Calculated properties

Within r²SCAN, WCoGa<sub>8</sub> (Pm-3m, #221) is found to have a formation energy from the elements of -0.07 eV per atom.